Simulation summary

Q: What does HSE06+D3 give for Nb2MoO7 (space group No. 14)?
A: The computed lowest direct bandgap is 0.69 eV and the mass density is 5.74 g/cc.